With HSE06+D3(BJ), we obtain for an O vacancy near the interface of amorphous HfO₂ on monolayer WSe₂ (2.0 Å into the amorphous HfO2 from interface 1, at a site bonded to 3 Hf) (remark: one site in one model; a metastable level; this method missed its lab check; includes rebonding) a vertical level above valence band of monolayer WSe2 (charge 0 to +1) of 0.66 eV, a relaxation energy after the vertical transition (charge 0 to +1) of 0.94 eV and a mass-weighted displacement ΔQ between the charge states (+1/0) of 8.5 amu^½ Å.